Computed values

Sc2IrIn8 (P4/mmm, no. 123) | DFT (r2SCAN) | density 8.15 g/cm³ | energy above competing phases -16 meV/atom | cohesive energy 3.52 eV/atom | states at Fermi level 0.37 per eV per atom
FeB3O6 (P6_3/m, no. 176), double counting: following, kelvin: 600 | PBEsol+DMFT at 600 K | magnetic ions' share of the states at the poorer edge of the gap by DMFT, taken as 0 if there is no gap or a wide band sets it 51 %
Ca2Pt (Pnnm) | DFT (PBE) | energy of formation -0.69 eV/atom
Hg6B8O15 (P2/c, no. 13) | r2SCAN+rVV10 | bulk modulus 40 GPa